derived from HSE06, and from the study of doping limits (r2SCAN, against HSE06's band edges) gives AgMg2AlTe4 (space group I-42m, #121) a separation of the n-type and p-type Fermi-level pinning energies of 1.17 eV.
r2SCAN meta-GGA predicts that a Co5Si(1 0 2) slab (space group Pmmn, #59) has a surface energy σ of 2.0 J/m².
RPBE gives a Na6GaAs3(0 0 1) slab (space group P-1, #2) (remark: on (001), C next to Na, O to As and Na) a RPBE energy of CO2 fragments coadsorbed on neighboring sites of 1.15 eV.
r2SCAN meta-GGA gives BaSBr (space group P21/c, #14) an enthalpy of formation of -2.0 eV/atom.